Simulation summary

[vdW-DF3-opt1] ordered NbAs0.75P0.25 [C2]: computed energy band gap = 0.00 eV
[HSE12] Ag2CdGeSe2Te2 [C2], +1.5% biaxial strain in the (100) plane: computed energy band gap = 0.96 eV
[HSE03] Ti3FeRh2 [P4/mmm]: computed energy band gap = 0.00 eV
[HSE06] Ba4GeS4Se4Si [Pm], +0.75% uniaxial strain along [010]: computed energy band gap = 3.17 eV